Relaxed structures from a DFT study of an adatom of Cr on free-standing monolayer 1T-PtSe2

They can include metastable forms and reference structures, such as a clean host or a free molecule. Learned potentials proposed many of the starting structures, and made any amorphous part.

A slab (CrPt25Se50, charge -1, net moment 5 μB), relaxed in r2SCAN+rVV10:
76
Lattice="18.4222 0 0 -9.2111 15.9541 0 0 0 19" pbc="T T F"
Se 12.559 1.258 7.527
Se 5.504 1.08 7.801
Se 9.153 1.078 7.752
Se 14.752 4.233 7.793
Se 3.653 4.256 7.839
Se 7.32 4.284 7.784
Se 11.013 4.299 7.752
Se -1.83 7.435 7.811
Se 1.843 7.446 7.833
Se 12.892 7.45 7.808
Se 5.511 7.473 7.839
Se 9.186 7.458 7.801
Se -3.676 10.632 7.823
Se 0.016 10.632 7.811
Se -1.848 13.829 7.808
Se 1.868 13.827 7.793
Se 1.812 1.042 7.899
Se 16.659 0.982 7.916
Se 0.005 4.23 7.858
Se 3.709 10.645 7.857
Se 11.059 10.649 7.883
Se 7.373 10.675 7.899
Se -5.535 13.817 7.883
Se 5.638 13.8 7.915
Se 9.233 13.815 8.003
Pt 14.644 0.055 8.927
Pt 7.348 0.008 9.12
Pt 11.003 0.042 9.061
Pt 5.509 3.2 9.138
Pt 9.179 3.211 9.072
Pt 12.835 3.214 9.061
Pt 7.353 6.394 9.138
Pt 11.037 6.397 9.12
Pt 14.739 6.367 9.12
Pt -1.829 9.566 9.137
Pt 0.014 12.771 9.12
Pt 1.836 3.183 9.197
Pt 16.588 3.165 9.16
Pt 0 6.374 9.154
Pt 3.676 6.387 9.162
Pt -5.507 9.56 9.161
Pt 1.849 9.578 9.153
Pt 5.531 9.583 9.196
Pt 9.226 9.56 9.185
Pt -3.664 12.754 9.161
Pt 3.712 12.771 9.159
Pt -5.507 15.949 9.185
Pt -7.332 12.743 9.261
Pt 7.421 12.742 9.336
Pt -9.165 15.921 9.337
Se 7.366 2.136 10.429
Se 14.666 2.105 10.376
Se 11.011 2.152 10.379
Se 9.203 5.317 10.429
Se 12.888 5.317 10.441
Se -0.003 14.899 10.441
Se 3.668 14.965 10.376
Se 3.7 2.127 10.498
Se -1.857 5.315 10.463
Se 1.839 5.326 10.496
Se 5.522 5.322 10.475
Se -3.664 8.486 10.459
Se 0.004 8.508 10.469
Se 3.677 8.509 10.496
Se 7.378 8.497 10.498
Se 11.078 8.501 10.496
Se -5.46 11.662 10.524
Se -1.812 11.694 10.459
Se 1.839 11.715 10.463
Se -3.664 14.874 10.496
Se -0.013 2.147 10.554
Se 9.28 11.621 10.596
Se 5.504 11.703 10.553
Se -7.265 14.872 10.597
Se 7.917 14.575 11.021
Cr 5.866 15.758 11.473

A slab (CrPt25Se50, charge -1, net moment 7 μB), relaxed in r2SCAN+rVV10:
76
Lattice="18.4222 0 0 -9.2111 15.9541 0 0 0 19" pbc="T T F"
Se 16.421 1.157 7.502
Se 1.894 1.033 7.647
Se 5.497 1.051 7.632
Se 9.198 1.073 7.574
Se 12.861 1.075 7.561
Se 0.001 4.235 7.607
Se 3.704 4.265 7.581
Se 7.363 4.26 7.581
Se 11.014 4.278 7.559
Se 14.712 4.28 7.561
Se 1.837 7.443 7.592
Se 5.522 7.449 7.581
Se 9.204 7.449 7.581
Se -1.845 7.451 7.594
Se 12.882 7.454 7.573
Se -0.002 10.639 7.602
Se 3.685 10.644 7.592
Se 7.37 10.616 7.581
Se -3.686 10.653 7.632
Se 11.051 10.67 7.632
Se -1.857 13.822 7.632
Se 1.837 13.828 7.594
Se 5.545 13.838 7.607
Se 9.264 13.799 7.647
Se -5.53 13.83 7.709
Pt 18.389 0.02 8.799
Pt 7.371 0.002 8.936
Pt 11.039 0.006 8.907
Pt 14.7 0.039 8.905
Pt 1.868 3.189 8.931
Pt 5.519 3.192 8.928
Pt 9.201 3.198 8.903
Pt 12.877 3.203 8.884
Pt 16.528 3.206 8.905
Pt -0.004 6.376 8.917
Pt 3.681 6.382 8.913
Pt 7.362 6.387 8.905
Pt 11.043 6.389 8.903
Pt 14.726 6.393 8.907
Pt -5.526 9.572 8.935
Pt -1.839 9.571 8.932
Pt 1.844 9.573 8.917
Pt 5.526 9.577 8.913
Pt 9.207 9.581 8.928
Pt 7.385 12.744 8.931
Pt 0.004 12.763 8.932
Pt 3.689 12.771 8.917
Pt 3.704 -0.001 9.033
Pt -7.357 12.748 9.033
Pt -3.676 12.76 8.99
Se -0.039 2.119 10.243
Se 7.375 2.134 10.246
Se 11.043 2.137 10.219
Se 14.706 2.147 10.238
Se -1.856 5.327 10.242
Se 1.842 5.326 10.245
Se 5.525 5.326 10.235
Se 9.204 5.324 10.228
Se 12.883 5.324 10.219
Se 0.006 8.503 10.243
Se 3.685 8.51 10.24
Se 7.363 8.508 10.235
Se 11.051 8.502 10.245
Se 1.852 11.699 10.243
Se 5.52 11.697 10.245
Se 3.671 14.899 10.242
Se 7.357 14.93 10.243
Se 3.686 2.152 10.293
Se -3.682 8.506 10.253
Se -5.502 11.659 10.318
Se -1.816 11.686 10.277
Se 9.192 11.687 10.293
Se -3.636 14.891 10.318
Se 0.005 14.892 10.253
Se -7.038 14.701 10.623
Cr -9.068 15.873 11.498

A slab (CrPt25Se50, charge -1, net moment 7 μB), relaxed in HSE06:
76
Lattice="18.4601 0 0 -9.23 15.9869 0 0 0 19" pbc="T T F"
Se 9.224 1.072 7.545
Se 12.891 1.072 7.533
Se 16.449 1.161 7.462
Se 3.717 4.272 7.55
Se 11.041 4.284 7.531
Se 14.747 4.288 7.533
Se 12.914 7.464 7.545
Se 1.901 1.033 7.618
Se 5.519 1.053 7.595
Se 0.005 4.244 7.576
Se 7.385 4.267 7.553
Se -1.844 7.462 7.563
Se 1.847 7.455 7.561
Se 5.54 7.46 7.551
Se 9.228 7.458 7.553
Se 7.39 10.633 7.55
Se -3.688 10.669 7.595
Se 0.003 10.657 7.569
Se 3.698 10.661 7.561
Se 11.078 10.682 7.595
Se -1.853 13.847 7.595
Se 9.287 13.824 7.618
Se 1.846 13.853 7.563
Se 5.558 13.861 7.576
Se -5.533 13.852 7.665
Pt 18.437 0.014 8.769
Pt 12.909 3.206 8.834
Pt 11.066 0.003 8.856
Pt 14.731 0.035 8.851
Pt 1.877 3.193 8.878
Pt 5.536 3.196 8.874
Pt 9.225 3.2 8.853
Pt 16.565 3.213 8.851
Pt 0.002 6.387 8.865
Pt 3.694 6.392 8.861
Pt 7.382 6.396 8.855
Pt 11.071 6.398 8.853
Pt 14.761 6.403 8.856
Pt -5.532 9.588 8.88
Pt -1.838 9.587 8.877
Pt 1.853 9.589 8.863
Pt 5.542 9.593 8.861
Pt 9.231 9.596 8.874
Pt -3.677 12.781 8.929
Pt 0.009 12.785 8.877
Pt 3.7 12.793 8.865
Pt 7.403 12.766 8.878
Pt -1.839 15.984 8.88
Pt -7.363 12.766 8.967
Pt -5.506 15.981 8.967
Se 11.071 2.137 10.147
Se 12.916 5.331 10.147
Se -0.039 2.123 10.152
Se 3.701 2.148 10.211
Se 7.394 2.133 10.171
Se 14.744 2.146 10.161
Se -1.855 5.339 10.169
Se 1.851 5.337 10.171
Se 5.54 5.332 10.161
Se 9.228 5.331 10.156
Se -3.685 8.522 10.177
Se 0.011 8.519 10.168
Se 3.696 8.525 10.166
Se 7.383 8.523 10.161
Se 11.08 8.518 10.171
Se -5.506 11.682 10.236
Se -1.816 11.707 10.199
Se 1.858 11.719 10.168
Se 5.534 11.716 10.171
Se 9.22 11.708 10.211
Se -3.64 14.915 10.236
Se 0.008 14.918 10.177
Se 3.679 14.924 10.169
Se 7.373 14.96 10.152
Se -7.068 14.74 10.501
Cr -9.11 15.919 11.538

A slab (CrPt25Se50, charge -2, net moment 6 μB), relaxed in r2SCAN+rVV10:
76
Lattice="18.4222 0 0 -9.2111 15.9541 0 0 0 19" pbc="T T F"
Se 16.227 1.268 7.512
Se 12.834 1.079 7.726
Se 10.99 4.292 7.746
Se 14.695 4.301 7.726
Se 9.187 1.078 7.772
Se 0.009 4.228 7.778
Se 3.716 4.252 7.791
Se 7.35 4.259 7.8
Se 1.848 7.435 7.778
Se 5.528 7.446 7.786
Se -1.848 7.452 7.781
Se 9.199 7.461 7.799
Se 12.872 7.461 7.772
Se 0.005 10.635 7.793
Se 3.697 10.638 7.778
Se 7.388 10.611 7.791
Se 1.835 13.83 7.782
Se 5.556 13.834 7.778
Se 1.916 0.984 7.901
Se 5.493 1.04 7.871
Se -3.681 10.655 7.859
Se 11.058 10.679 7.871
Se -1.855 13.817 7.859
Se 9.318 13.805 7.901
Se -5.509 13.818 7.986
Pt 18.334 0.052 8.927
Pt 14.68 0.051 9.046
Pt 12.868 3.208 9.049
Pt 16.508 3.217 9.046
Pt 11.031 0.007 9.095
Pt 1.865 3.173 9.129
Pt 9.197 3.199 9.107
Pt 0 6.367 9.094
Pt 3.682 6.373 9.113
Pt 7.359 6.389 9.12
Pt 11.04 6.392 9.107
Pt 14.721 6.399 9.095
Pt -1.825 9.562 9.134
Pt 1.854 9.567 9.103
Pt 5.533 9.581 9.113
Pt 0.019 12.755 9.135
Pt 3.698 12.773 9.094
Pt 7.397 12.755 9.129
Pt 5.514 3.184 9.158
Pt -5.515 9.564 9.159
Pt 9.212 9.589 9.158
Pt -3.652 12.746 9.241
Pt -1.828 15.95 9.159
Pt -7.322 12.743 9.317
Pt -5.485 15.926 9.317
Se -0.084 2.103 10.369
Se 11.049 2.135 10.403
Se 14.705 2.147 10.381
Se -1.85 5.322 10.42
Se 1.832 5.321 10.432
Se 5.52 5.327 10.45
Se 9.205 5.323 10.436
Se 12.888 5.319 10.403
Se 0.021 8.489 10.429
Se 3.688 8.508 10.434
Se 7.359 8.512 10.45
Se 1.871 11.693 10.429
Se 5.52 11.709 10.432
Se 3.679 14.898 10.42
Se 7.349 14.977 10.369
Se 7.384 2.129 10.466
Se 3.671 2.153 10.527
Se -3.661 8.506 10.472
Se 11.061 8.497 10.466
Se -1.776 11.663 10.501
Se 9.183 11.7 10.527
Se 0.015 14.874 10.472
Se -5.462 11.624 10.577
Se -3.586 14.874 10.577
Se -6.85 14.592 10.997
Cr -8.907 15.779 11.488

A slab (CrPt25Se50, charge -2, net moment 2 μB), relaxed in r2SCAN+rVV10:
76
Lattice="18.4222 0 0 -9.2111 15.9541 0 0 0 19" pbc="T T F"
Se 2.029 1.139 7.491
Se 12.72 1.138 7.493
Se 3.727 4.286 7.537
Se 10.998 4.293 7.524
Se 5.553 1.046 7.605
Se 9.192 1.045 7.604
Se -0.01 4.239 7.585
Se 14.759 4.234 7.589
Se 7.372 4.26 7.56
Se -1.838 7.445 7.586
Se 1.848 7.457 7.592
Se 5.545 7.453 7.577
Se 9.197 7.453 7.575
Se 12.896 7.455 7.589
Se -3.688 10.638 7.618
Se 0.009 10.638 7.62
Se -1.839 13.826 7.637
Se 16.584 1.026 7.673
Se 3.701 10.667 7.692
Se 7.371 10.708 7.726
Se 11.042 10.666 7.691
Se -5.566 13.809 7.678
Se 1.888 13.808 7.679
Se 5.635 13.811 7.918
Se 9.108 13.811 7.921
Pt -1.835 3.199 8.946
Pt 1.895 3.204 8.886
Pt 5.521 3.19 8.894
Pt 9.221 3.19 8.892
Pt 12.851 3.202 8.881
Pt 0.007 6.374 8.906
Pt 3.696 6.382 8.897
Pt 7.372 6.375 8.905
Pt 11.047 6.381 8.893
Pt 14.737 6.373 8.905
Pt -1.839 9.567 8.93
Pt 0.063 0.058 8.97
Pt 14.681 0.059 8.967
Pt -5.52 9.568 8.952
Pt 1.842 9.569 8.955
Pt 5.52 9.556 8.984
Pt 9.223 9.556 8.983
Pt -3.683 12.756 8.962
Pt 0.005 12.757 8.963
Pt -5.509 15.952 8.953
Pt -1.839 15.952 8.955
Pt 1.832 15.952 8.951
Pt 3.696 12.761 9.077
Pt 11.049 12.76 9.076
Pt 7.373 12.667 9.32
Se 3.712 2.131 10.246
Se 7.374 2.141 10.237
Se 11.03 2.135 10.238
Se -1.839 5.336 10.234
Se 1.856 5.316 10.221
Se 5.526 5.311 10.218
Se 9.219 5.311 10.216
Se 12.887 5.311 10.214
Se -3.674 8.49 10.247
Se -0.006 8.491 10.249
Se -0.008 2.167 10.321
Se 14.785 2.154 10.345
Se 3.671 8.473 10.271
Se 7.372 8.47 10.275
Se 11.074 8.471 10.269
Se -5.483 11.673 10.315
Se -1.839 11.686 10.271
Se 1.805 11.675 10.317
Se -3.679 14.878 10.302
Se 0.001 14.879 10.303
Se -7.355 14.951 10.319
Se 3.677 14.953 10.317
Se 5.443 11.577 10.448
Se 9.303 11.577 10.449
Cr 16.579 0.135 10.541
Se 7.377 13.992 11.509

A slab (CrPt25Se50, net moment 2 μB), relaxed in r2SCAN+rVV10:
76
Lattice="18.4222 0 0 -9.2111 15.9541 0 0 0 19" pbc="T T F"
Pt 0.114 0.407 7.71
Se 2.319 1.226 7.835
Se 16.243 1.117 8.032
Se -0.013 4.207 8.201
Se 3.718 4.284 8.23
Se 9.17 13.848 8.22
Se 5.611 1.048 8.27
Se 9.233 1.052 8.345
Se 14.719 4.249 8.277
Se 7.407 4.276 8.286
Se 11.058 4.257 8.311
Se -1.848 7.439 8.275
Se 1.847 7.446 8.275
Se 5.537 7.476 8.301
Se 9.216 7.485 8.31
Se 12.896 7.46 8.3
Se -3.68 10.641 8.304
Se 0.001 10.635 8.327
Se 7.368 10.715 8.345
Se 11.045 10.678 8.301
Se -5.513 13.822 8.26
Se -1.824 13.823 8.339
Se 12.887 1.024 8.36
Se 3.677 10.656 8.353
Se 1.844 13.816 8.387
Se 5.496 13.821 8.393
Pt 3.718 0.014 9.528
Pt 1.864 3.141 9.473
Pt 16.577 3.138 9.542
Pt 5.548 3.197 9.571
Pt 9.22 3.2 9.641
Pt 12.896 3.186 9.635
Pt 0 6.341 9.562
Pt 3.688 6.373 9.595
Pt 7.378 6.401 9.621
Pt 11.056 6.398 9.625
Pt 14.74 6.369 9.606
Pt -5.534 9.593 9.621
Pt -1.846 9.555 9.624
Pt 1.835 9.551 9.642
Pt 9.213 9.615 9.639
Pt -7.376 12.828 9.598
Pt -3.689 12.766 9.629
Pt 5.531 9.591 9.653
Pt -0.008 12.746 9.68
Pt 3.67 12.752 9.721
Pt 7.348 12.819 9.721
Pt -1.827 15.95 9.662
Pt 1.836 15.944 9.703
Pt 5.507 15.933 9.705
Cr 8.953 15.744 10.036
Se 3.684 2.129 10.843
Se 0.024 2.109 10.882
Se 7.361 2.145 10.949
Se 1.831 5.246 10.867
Se -1.823 5.26 10.885
Se 5.529 5.31 10.914
Se 9.214 5.336 10.95
Se 12.899 5.32 10.94
Se -0.009 8.45 10.93
Se -3.692 8.497 10.939
Se 11.051 8.53 10.946
Se -5.552 11.731 10.933
Se -7.334 14.95 10.937
Se 11.055 2.143 10.987
Se 14.758 2.146 10.953
Se 3.682 8.483 10.955
Se 7.379 8.524 10.959
Se -1.866 11.676 10.97
Se 1.818 11.657 11.012
Se 5.529 11.682 11.02
Se 9.238 11.753 10.967
Se -3.713 14.893 10.955
Se -0.014 14.871 11.023
Se 3.666 14.887 11.053
Se 7.138 14.793 11.29

A slab (CrPt25Se50, net moment 2 μB), relaxed in HSE06:
76
Lattice="18.4601 0 0 -9.23 15.9869 0 0 0 19" pbc="T T F"
Pt 0.152 0.384 7.701
Se 2.343 1.249 7.883
Se 16.315 1.103 8.125
Se 5.618 1.052 8.324
Se -0.015 4.226 8.269
Se 3.723 4.293 8.287
Se 7.421 4.283 8.338
Se 14.752 4.251 8.335
Se -1.852 7.456 8.335
Se 1.848 7.463 8.337
Se 11.067 10.696 8.344
Se -5.523 13.853 8.312
Se 9.186 13.865 8.263
Se 12.92 1.027 8.417
Se 9.251 1.054 8.4
Se 11.082 4.263 8.365
Se 5.544 7.49 8.355
Se 9.234 7.495 8.358
Se 12.923 7.473 8.351
Se -3.688 10.663 8.356
Se -0.001 10.658 8.385
Se 3.679 10.677 8.409
Se 7.377 10.731 8.389
Se 1.845 13.844 8.444
Se 5.496 13.848 8.449
Se -1.828 13.853 8.393
Pt 1.871 3.159 9.513
Pt 3.727 0.016 9.561
Pt 5.558 3.205 9.604
Pt 16.613 3.152 9.59
Pt -0.002 6.36 9.605
Pt 3.695 6.388 9.632
Pt 14.768 6.383 9.64
Pt -5.548 9.612 9.647
Pt -7.392 12.852 9.619
Pt 9.239 3.205 9.672
Pt 12.924 3.192 9.671
Pt 7.392 6.413 9.65
Pt 11.078 6.41 9.654
Pt -1.853 9.577 9.66
Pt 1.837 9.573 9.68
Pt 5.539 9.608 9.683
Pt 9.23 9.632 9.661
Pt -3.699 12.793 9.659
Pt -0.01 12.774 9.716
Pt 7.354 12.836 9.743
Pt -1.832 15.983 9.694
Pt 1.84 15.977 9.735
Pt 5.511 15.958 9.749
Pt 3.672 12.777 9.757
Cr 8.968 15.817 10.039
Se 0.029 2.148 10.92
Se 3.693 2.134 10.857
Se -1.832 5.276 10.904
Se 1.837 5.262 10.887
Se 5.541 5.322 10.926
Se -3.705 8.517 10.949
Se -0.013 8.473 10.948
Se 11.071 8.547 10.949
Se -5.571 11.756 10.935
Se -7.341 14.973 10.946
Se 11.076 2.147 10.998
Se 14.786 2.147 10.972
Se 7.375 2.15 10.959
Se 9.232 5.346 10.957
Se 12.923 5.332 10.95
Se 3.69 8.504 10.97
Se 7.394 8.541 10.964
Se -1.875 11.703 10.983
Se 1.818 11.683 11.029
Se 5.543 11.708 11.028
Se 9.253 11.773 10.965
Se -3.723 14.925 10.964
Se -0.014 14.904 11.034
Se 3.671 14.916 11.066
Se 7.149 14.81 11.299

A slab (CrPt25Se50, charge +1, net moment 3 μB), relaxed in HSE06:
76
Lattice="18.4601 0 0 -9.23 15.9869 0 0 0 19" pbc="T T F"
Se 12.734 1.175 7.512
Se 5.526 1.058 7.646
Se 9.218 1.055 7.639
Se 3.668 4.253 7.648
Se 7.367 4.273 7.616
Se 11.079 4.28 7.638
Se 5.535 7.486 7.648
Se 9.23 7.475 7.645
Se 1.789 1.031 7.731
Se 16.666 1.016 7.738
Se -0.013 4.243 7.688
Se 14.779 4.249 7.665
Se -1.846 7.458 7.668
Se 1.84 7.464 7.653
Se 12.928 7.466 7.668
Se -3.689 10.657 7.687
Se 0.003 10.66 7.668
Se 3.703 10.68 7.689
Se 7.386 10.724 7.731
Se 11.084 10.677 7.714
Se -5.55 13.839 7.715
Se -1.847 13.848 7.669
Se 5.608 13.835 7.739
Se 1.864 13.854 7.666
Se 9.234 13.853 7.813
Pt 14.703 0.038 8.844
Pt 11.047 0.033 8.94
Pt 5.531 3.2 8.937
Pt 9.209 3.21 8.916
Pt 12.879 3.207 8.939
Pt 3.691 6.396 8.945
Pt 7.378 6.4 8.937
Pt 7.378 0.002 8.954
Pt -1.825 3.189 8.997
Pt 1.846 3.195 8.987
Pt -3.689 6.388 8.969
Pt 0.004 6.393 8.966
Pt 11.071 6.4 8.954
Pt -5.528 9.586 8.992
Pt -1.838 9.588 8.975
Pt 1.85 9.59 8.966
Pt 5.54 9.594 8.987
Pt 9.236 9.588 8.989
Pt -3.681 12.784 8.992
Pt 0.009 12.791 8.969
Pt 3.71 12.776 8.998
Pt -5.532 15.984 8.99
Pt -7.362 12.777 9.063
Pt 7.412 12.776 9.135
Pt -9.205 15.969 9.135
Se 7.38 2.149 10.236
Se 11.038 2.154 10.242
Se 5.538 5.329 10.24
Se 9.213 5.325 10.235
Se 3.708 2.143 10.272
Se 14.754 2.118 10.252
Se 0.01 2.165 10.344
Se -1.841 5.334 10.278
Se 1.86 5.335 10.264
Se 12.914 5.327 10.268
Se -3.68 8.511 10.279
Se 0.012 8.519 10.266
Se 3.694 8.511 10.264
Se 7.383 8.507 10.272
Se 11.076 8.508 10.278
Se -5.498 11.701 10.322
Se -1.826 11.721 10.279
Se 1.845 11.717 10.279
Se 5.515 11.698 10.345
Se -3.676 14.93 10.278
Se -0.001 14.929 10.268
Se 3.698 14.94 10.253
Se 9.272 11.659 10.371
Se -7.307 14.917 10.372
Se 7.811 14.674 10.745
Cr 5.821 15.825 11.488

A slab (CrPt25Se50, net moment 2 μB), relaxed in HSE06:
76
Lattice="18.4601 0 0 -9.23 15.9869 0 0 0 19" pbc="T T F"
Se 5.558 1.04 7.648
Se 9.211 1.04 7.648
Se 1.992 1.115 7.561
Se 12.777 1.115 7.561
Se -0.001 4.249 7.636
Se 3.685 4.248 7.633
Se 11.085 4.248 7.633
Se 14.77 4.249 7.636
Se 7.385 4.256 7.609
Se -1.845 7.462 7.634
Se 1.85 7.466 7.634
Se 5.544 7.462 7.623
Se 9.225 7.462 7.623
Se 12.919 7.466 7.635
Se 16.615 1.027 7.723
Se -3.697 10.659 7.667
Se 0.006 10.659 7.667
Se 3.701 10.683 7.714
Se 11.068 10.683 7.715
Se -5.574 13.838 7.717
Se -1.846 13.849 7.68
Se 1.883 13.838 7.716
Se 7.385 10.745 7.758
Se 5.631 13.844 7.931
Se 9.138 13.844 7.931
Pt 1.874 3.197 8.93
Pt 5.546 3.191 8.923
Pt 9.224 3.191 8.923
Pt 12.895 3.197 8.93
Pt 0.003 6.392 8.932
Pt 3.695 6.386 8.926
Pt 7.385 6.384 8.924
Pt 11.074 6.385 8.926
Pt 14.766 6.392 8.932
Pt 0.06 0.05 8.999
Pt 3.708 -0.001 8.973
Pt 11.061 -0.001 8.972
Pt 14.709 0.05 8.999
Pt -1.845 3.213 8.963
Pt -1.845 9.585 8.955
Pt 1.845 9.584 8.97
Pt 5.532 9.573 8.989
Pt 9.237 9.573 8.989
Pt 12.924 9.584 8.97
Pt -3.693 12.78 8.984
Pt 0.002 12.78 8.983
Pt -1.845 15.975 8.979
Pt 3.697 12.779 9.077
Pt 11.072 12.779 9.077
Pt 7.384 12.71 9.313
Se 3.71 2.143 10.245
Se 7.385 2.144 10.239
Se 11.059 2.142 10.245
Se 1.849 5.331 10.24
Se 5.542 5.321 10.227
Se 9.227 5.321 10.227
Se 12.92 5.331 10.24
Se -1.845 5.351 10.241
Se -0.009 2.184 10.326
Se 14.779 2.184 10.327
Se -3.687 8.507 10.25
Se -0.004 8.507 10.25
Se 3.686 8.487 10.256
Se 7.385 8.484 10.264
Se 11.083 8.487 10.256
Se -5.505 11.694 10.308
Se -1.845 11.708 10.271
Se 1.814 11.694 10.308
Se -3.689 14.908 10.296
Se -0.002 14.908 10.296
Se -7.367 14.962 10.319
Se 3.676 14.962 10.319
Se 5.453 11.597 10.422
Se 9.316 11.597 10.422
Cr 16.615 0.221 10.694
Se 7.384 14.068 11.439

A slab (CrPt25Se50, charge -1, net moment 5 μB), relaxed in HSE06:
76
Lattice="18.4601 0 0 -9.23 15.9869 0 0 0 19" pbc="T T F"
Se 12.502 1.309 7.472
Se 5.518 1.083 7.81
Se 9.161 1.083 7.754
Se 14.779 4.249 7.776
Se 3.665 4.264 7.847
Se 7.331 4.294 7.792
Se 11.027 4.314 7.754
Se -1.831 7.451 7.804
Se 1.85 7.459 7.833
Se 5.524 7.484 7.847
Se 9.206 7.47 7.81
Se 12.914 7.466 7.808
Se -3.684 10.654 7.821
Se 0.016 10.651 7.804
Se -1.854 13.86 7.808
Se 1.863 13.853 7.776
Se 1.822 1.046 7.896
Se 16.715 0.982 7.897
Se 0.012 4.241 7.851
Se 3.717 10.659 7.851
Se 7.389 10.689 7.896
Se 11.083 10.669 7.883
Se -5.544 13.844 7.883
Se 5.661 13.811 7.897
Se 9.258 13.84 7.997
Pt 14.718 0.029 8.902
Pt 11.016 0.045 9.019
Pt 12.854 3.227 9.019
Pt 7.366 0.007 9.104
Pt 5.522 3.205 9.126
Pt 9.194 3.219 9.054
Pt 16.62 3.169 9.117
Pt 0 6.387 9.128
Pt 3.684 6.4 9.146
Pt 7.369 6.406 9.126
Pt 11.062 6.408 9.105
Pt 14.77 6.381 9.09
Pt -5.519 9.58 9.139
Pt -1.832 9.584 9.11
Pt 1.853 9.597 9.128
Pt -3.671 12.78 9.139
Pt 0.014 12.796 9.09
Pt 3.719 12.799 9.117
Pt 1.84 3.19 9.174
Pt 5.541 9.602 9.174
Pt 9.246 9.579 9.165
Pt -7.346 12.768 9.239
Pt -5.518 15.98 9.165
Pt 7.444 12.76 9.306
Pt -9.175 15.95 9.306
Se 14.689 2.095 10.275
Se 11.039 2.153 10.321
Se 3.685 15.008 10.275
Se 7.383 2.139 10.393
Se -1.863 5.322 10.407
Se 5.533 5.332 10.441
Se 9.223 5.326 10.393
Se 12.922 5.33 10.397
Se -3.669 8.502 10.411
Se 0.003 8.525 10.421
Se -1.814 11.716 10.411
Se 1.844 11.742 10.408
Se -0.001 14.921 10.397
Se -0.019 2.15 10.495
Se 3.705 2.129 10.459
Se 1.84 5.337 10.453
Se 3.682 8.529 10.453
Se 7.393 8.517 10.459
Se 11.101 8.52 10.455
Se 9.298 11.645 10.549
Se -5.471 11.685 10.481
Se 5.513 11.731 10.495
Se -7.282 14.903 10.549
Se -3.674 14.903 10.455
Se 7.953 14.593 10.965
Cr 5.878 15.791 11.528

A slab (CrPt25Se50, charge -1, net moment 3 μB), relaxed in HSE06:
76
Lattice="18.4601 0 0 -9.23 15.9869 0 0 0 19" pbc="T T F"
Se 2.019 1.137 7.449
Se 12.746 1.137 7.445
Se 0.003 4.262 7.529
Se 3.707 4.273 7.519
Se 7.383 4.264 7.514
Se 11.059 4.272 7.516
Se 14.765 4.262 7.527
Se -1.846 7.476 7.527
Se 1.853 7.481 7.536
Se 5.547 7.464 7.521
Se 9.219 7.462 7.519
Se 12.914 7.481 7.534
Se 5.561 1.048 7.562
Se 9.204 1.048 7.56
Se -3.7 10.673 7.573
Se 0.007 10.672 7.574
Se 3.702 10.697 7.644
Se 11.065 10.698 7.642
Se -5.584 13.846 7.645
Se 1.891 13.845 7.643
Se -1.847 13.861 7.594
Se 16.614 1.018 7.653
Se 7.383 10.738 7.676
Se 5.652 13.83 7.907
Se 9.116 13.832 7.909
Pt 1.876 3.22 8.822
Pt 5.545 3.201 8.829
Pt 9.222 3.201 8.827
Pt 12.89 3.22 8.819
Pt -3.695 6.403 8.824
Pt 0.002 6.403 8.826
Pt 3.697 6.398 8.826
Pt 7.383 6.391 8.828
Pt 11.07 6.398 8.823
Pt 3.707 0.008 8.892
Pt 7.383 -0.001 8.894
Pt 11.059 0.008 8.889
Pt 0.065 0.061 8.931
Pt 14.701 0.061 8.926
Pt -1.847 3.219 8.855
Pt -5.535 9.594 8.881
Pt -1.847 9.596 8.857
Pt 1.842 9.594 8.882
Pt 5.526 9.574 8.905
Pt 9.242 9.572 8.902
Pt -3.695 12.79 8.898
Pt 0.001 12.79 8.898
Pt 3.696 12.785 9.021
Pt 11.071 12.784 9.022
Pt 7.385 12.664 9.289
Se 3.704 2.16 10.143
Se 11.063 2.16 10.14
Se 5.537 5.331 10.129
Se 9.23 5.331 10.127
Se 12.92 5.35 10.133
Se -1.847 5.358 10.128
Se 1.847 5.351 10.136
Se 0.029 2.217 10.182
Se 7.384 2.152 10.151
Se 14.737 2.216 10.178
Se -3.683 8.513 10.151
Se -0.011 8.514 10.152
Se 3.676 8.494 10.171
Se 7.384 8.485 10.173
Se 11.091 8.492 10.168
Se -5.493 11.696 10.231
Se -1.847 11.713 10.18
Se 1.8 11.697 10.231
Se -3.689 14.913 10.218
Se -0.004 14.913 10.217
Se -7.358 14.981 10.246
Se 3.664 14.982 10.242
Se 5.441 11.577 10.364
Se 9.327 11.571 10.362
Cr 7.38 15.883 10.482
Se 7.404 13.855 11.555
